Calculated properties

With r²SCAN, we obtain for CaCoCuSi2 (I-4m2) (remark: doubtful: a missing or small moment may come from starting with too little spin, or none) an average DOS within approximately ±0.2 eV of the Fermi level of 0.609 states/eV per atom, a Hill-averaged shear modulus GH of 62.41 GPa, an E_VRH of 157.9 GPa, an elastic stiffness c11 of 202.3 GPa, an elastic stiffness c12 of 51.05 GPa and an elastic stiffness c13 of 79.57 GPa.
Calculations on GeSi8C (R3m) with SCAN (remark: doubtful) yield an average DOS within approximately ±0.2 eV of the Fermi level of 0.043 states/eV per atom.
Calculations on NpAu2Sn2 (I4/mmm) with OFR2 (remark: not the ground state) yield an average DOS within approximately ±0.2 eV of the Fermi level of 1.073 states/eV per atom, a spin polarization near EF of 73.15 % and a maximum local spin moment of 4.058 μB.
Calculations on Zr4N5 (C2/m) with optB88-vdW yield an average DOS within approximately ±0.2 eV of the Fermi level of 0.215 states/eV per atom.
Calculations on Nb3Ru (Pm-3n) (under uniaxial strain of +1% in the [111] direction, other dimensions fixed) with PBEsol yield an average DOS within approximately ±0.2 eV of the Fermi level of 0.728 states/eV per atom, an energy relative to the unstrained structure of 1.557 meV/atom and a uniaxial stress σ (positive in tension) of 2.943 GPa.
Calculations on RuAl3 (P6_3/mmc) with PBEsol yield an average DOS within approximately ±0.2 eV of the Fermi level of 0.269 states/eV per atom.
With PBEsol, we obtain for Ta3Mn2Ni (Cmmm) an average DOS within approximately ±0.2 eV of the Fermi level of 0.893 states/eV per atom.
With SOGGA, we obtain for Ti5Mo4Ru (P4/mmm) an average DOS within approximately ±0.2 eV of the Fermi level of 1.247 states/eV per atom.
With r2SCAN-L, we obtain for TiGa2 (Cmmm) (uniaxial strain ∥ [010]: -2.4%) an average DOS within approximately ±0.2 eV of the Fermi level of 0.375 states/eV per atom.
With PBEsol, we obtain for SrMgAg5 (I-4m2) (+1% biaxial strain in the (001) plane) an average DOS within approximately ±0.2 eV of the Fermi level of 0.388 states/eV per atom, an energy relative to the unstrained structure of 1.656 meV/atom and a half-trace of the in-plane stress tensor (compression negative) of 1.337 GPa.
Calculations on Zr3NiGa2Al3 (P-62m) with r²SCAN yield an average DOS within approximately ±0.2 eV of the Fermi level of 0.686 states/eV per atom.
Calculations on CrCoF6 (R-3) with r²SCAN (remark: doubtful: the run may have ended in a false, metastable or unconverged electronic or spin state) yield an average DOS within approximately ±0.2 eV of the Fermi level of 0.640 states/eV per atom and a spin polarization near EF of -100 %.
With SCAN, we obtain for V6CrGe (Pm-3) (uniaxial strain ∥ [001]: +2.4%) an average DOS within approximately ±0.2 eV of the Fermi level of 0.799 states/eV per atom, an energy relative to the unstrained structure of 5.852 meV/atom and a uniaxial stress σ (positive in tension) of 6.693 GPa.
Calculations on Fe4CoAl2 (R-3m) (at 2 GPa) with MS-B86bl yield an average DOS within approximately ±0.2 eV of the Fermi level of 0.651 states/eV per atom, a spin polarization near EF of -14.69 % and a maximum local spin moment of 2.192 μB.
With r²SCAN, we obtain for trizinc dinitride (Fmmm) (under uniaxial strain of -3.6% in the [001] direction, other dimensions fixed) an average DOS within approximately ±0.2 eV of the Fermi level of 0.048 states/eV per atom, an energy relative to the unstrained structure of 16.96 meV/atom and a uniaxial stress σ (positive in tension) of -13.87 GPa.
With HSE12s+SOC, we obtain for PdNiPtSi2 (Pmc21) (+1.2% biaxial strain in the (100) plane) an average DOS within approximately ±0.2 eV of the Fermi level of 0.123 states/eV per atom.
With r2SCAN-L, we obtain for In7Sn2 (P-31m) an average DOS within approximately ±0.2 eV of the Fermi level of 0.561 states/eV per atom.
With LDA, we obtain for iron diboride (P6/mmm) an average DOS within approximately ±0.2 eV of the Fermi level of 0.699 states/eV per atom, an average vF of 3.500 10⁵ m/s and a maximum local spin moment of 0.000 μB.
Calculations on ZrRhGa (P-62m) with HSE06 yield an average DOS within approximately ±0.2 eV of the Fermi level of 0.479 states/eV per atom.
Calculations on Au5Zn4Pb (P4/mmm) with vdW-DF3-opt2 yield an average DOS within approximately ±0.2 eV of the Fermi level of 0.278 states/eV per atom.
Calculations on BaCu2Ga (R-3m) with PBEsol yield an average DOS within approximately ±0.2 eV of the Fermi level of 0.531 states/eV per atom and an average vF of 5.529 10⁵ m/s.
With r²SCAN, we obtain for TiNb2In (P4_2/mmc) an average DOS within approximately ±0.2 eV of the Fermi level of 1.303 states/eV per atom.
With PBEsol, we obtain for ScCoTiSi2 (C2/m) ((100)-plane biaxial strain: +2%) an average DOS within approximately ±0.2 eV of the Fermi level of 0.660 states/eV per atom, an energy relative to the unstrained structure of 9.724 meV/atom and a half-trace of the in-plane stress tensor (compression negative) of 5.304 GPa.
With r2SCAN+D3(BJ), we obtain for B2Al2NP3 (P3m1) (uniaxial strain ∥ [11-20]: -0.5%) an average DOS within approximately ±0.2 eV of the Fermi level of 0.050 states/eV per atom.